First-principles data

1. Ge1 Ru5 Si2 (P2/m), (100)-plane biaxial strain: -2%: PBE longest Ru–X distance (X = first-shell neighbor) 3.093 Å, out-of-plane strain normal to (100) 2.861 %
2. marcasite-type RuSb₂, (100)-plane biaxial strain: -1.5%: PBEsol longest Ru–X distance (X = first-shell neighbor) 2.638 Å, out-of-plane strain normal to (100) 1.086 %